{"compound": "LuWB4", "space_group": "Pbam", "system": "temperature: 300", "method": "Boltzmann equation in PET-OMat, on a structure that the potential relaxed and DFT didn't", "share of the lattice thermal conductivity that is tunnelling between modes at 300 K by the Boltzmann equation in a learned potential [%]": 0.83, "share of the heat-carrying phonons' scattering that is by four-phonon collisions at 300 K by the Boltzmann equation in a learned potential [%]": 3.2, "free path beyond which half of the heat is carried at 300 K by the Boltzmann equation in a learned potential [nm]": 192.4, "lattice thermal conductivity along a at 300 K by the Boltzmann equation in a learned potential [W/(m K)]": 29.29, "lattice thermal conductivity along b at 300 K by the Boltzmann equation in a learned potential [W/(m K)]": 27.28, "lattice thermal conductivity along c at 300 K by the Boltzmann equation in a learned potential [W/(m K)]": 34.86}
{"compound": "HfVO3", "space_group": "R3c", "system": "temperature: 300", "method": "Boltzmann equation in PET-OMat, on a structure that the potential relaxed and DFT didn't", "share of the lattice thermal conductivity that is tunnelling between modes at 300 K by the Boltzmann equation in a learned potential [%]": 1.00, "share of the heat-carrying phonons' scattering that is by four-phonon collisions at 300 K by the Boltzmann equation in a learned potential [%]": 4.0, "free path beyond which half of the heat is carried at 300 K by the Boltzmann equation in a learned potential [nm]": 87.8, "lattice thermal conductivity along a at 300 K by the Boltzmann equation in a learned potential [W/(m K)]": 14.19, "lattice thermal conductivity along b at 300 K by the Boltzmann equation in a learned potential [W/(m K)]": 14.19, "lattice thermal conductivity along c at 300 K by the Boltzmann equation in a learned potential [W/(m K)]": 17.08}
{"compound": "Mg4GeSiO8", "space_group": "F-43m", "system": "temperature: 300", "method": "Boltzmann equation in PET-MAD, on a structure that the potential relaxed and DFT didn't", "share of the lattice thermal conductivity that is tunnelling between modes at 300 K by the Boltzmann equation in a learned potential [%]": 2.74, "share of the heat-carrying phonons' scattering that is by four-phonon collisions at 300 K by the Boltzmann equation in a learned potential [%]": 2.6, "free path beyond which half of the heat is carried at 300 K by the Boltzmann equation in a learned potential [nm]": 70.5, "lattice thermal conductivity along a at 300 K by the Boltzmann equation in a learned potential [W/(m K)]": 22.07, "lattice thermal conductivity along b at 300 K by the Boltzmann equation in a learned potential [W/(m K)]": 22.07, "lattice thermal conductivity along c at 300 K by the Boltzmann equation in a learned potential [W/(m K)]": 22.07}
{"compound": "Cs3CuSiTe4", "space_group": "P212121", "system": "temperature: 300", "method": "Boltzmann equation in PET-MAD, on a structure that the potential relaxed and DFT didn't", "share of the lattice thermal conductivity that is tunnelling between modes at 300 K by the Boltzmann equation in a learned potential [%]": 45.77, "share of the heat-carrying phonons' scattering that is by four-phonon collisions at 300 K by the Boltzmann equation in a learned potential [%]": 12.6, "free path beyond which half of the heat is carried at 300 K by the Boltzmann equation in a learned potential [nm]": 8.7, "lattice thermal conductivity along a at 300 K by the Boltzmann equation in a learned potential [W/(m K)]": 0.23, "lattice thermal conductivity along b at 300 K by the Boltzmann equation in a learned potential [W/(m K)]": 0.25, "lattice thermal conductivity along c at 300 K by the Boltzmann equation in a learned potential [W/(m K)]": 0.27}